PBEsol run on Cd3P2O8 [P-1] finished: frequency of the lowest Γ-point optical mode (negative values denote imaginary frequencies) = 11.95 cm-1
MACE-MPA-0 (machine-learned potential) run on Pt2SiSn [Fdd2] (remark: doubtful: it relaxed to a cell whose proportions differ from the given one's by over 8%) finished: frequency of the lowest Γ-point optical mode (negative values denote imaginary frequencies) = 37.34 cm-1